Simulation summary

DFT-HSE06 predicts that V_Si[0] (next to 4 Si) in SnSi3 in P3m1, no. 156 (36 atoms per supercell) (remark: doubtful) has a net spin magnetic moment per cell of 0.000 Bohr magnetons.
PET-OMAD-S (machine-learned potential) gives Ga_Sn in SnSi3C2Ge2 in R3m, no. 160 (substituted fraction x = 1/4) a ΔE_sub of -0.51 eV.
WC gives Pb_Ti in NiAs-type TiS (substituted fraction x = 1/18) a near-Fermi-level density of states (DOS, window half-width ≈ 0.4 eV) of 0.699 states/eV per atom.
HSE06@PBE predicts that the (001) surface of rutile HfO2 in P42/mnm (8.0 Å film) has an E_vac − E_CBM of 1.68 eV. In experiments on HfO2 (phase not stated), the electron affinity is 2.5 eV.
MACE-MPA-0 (machine-learned potential) gives Bi substituting for Te (3-fold site) in a sheet of Sb2SeTe2 (1 in 14) a ΔE_sub of 0.50 eV.
DFT-r2SCAN predicts that the (0001) D019 Cd3Mg surface (t_film = 7.6 Å) (remark: doubtful: it includes the strain energy of another functional's geometry) has a specific surface energy of 0.54 J/m^2.
DFT-PBEsol gives the (0001) Fe2Mn surface in P-3m1, no. 164 (t_film = 11.9 Å) (remark: doubtful) a near-Fermi-level density of states (DOS, window half-width ≈ 0.2 eV) of 1.249 states/eV per atom, a spin polarisation in the vicinity of the Fermi level of 3.16 % and a maximum atom-resolved spin moment of 2.695 Bohr magnetons.
DFT-r2SCAN predicts that NiCO3 in R-3c (remark: not the ground state) has a computed energy band gap of 2.52 eV.